α-quartz SiO2 [P3221], C on O's site next to interstitial K, charge 0, spin 1/2, about C1 symmetry, nucleus: K with 8 O at 2.48 to 3.01 Å, part of the defect, 4.96 Å from the atom with the most spin by DD-PBE0 on HSE06 geometries (remark: the sign means little, as η is near 1) → CQ(³⁹K) 4.45 MHz
beta-gallium oxide, potassium at the gallium position (K_Ga), charge +1, spin 3/2, on the Ga site with 4 O at a mean 1.84 Å, about C1 symmetry, nucleus: K with 6 O at 2.22 to 3.22 Å, part of the defect, 2.22 Å from the atom with the most spin by PBEsol on HSE06 geometries (remark: a lower, rearranged state exists; the sign means little, as η is near 1) → CQ(³⁹K) -3.89 MHz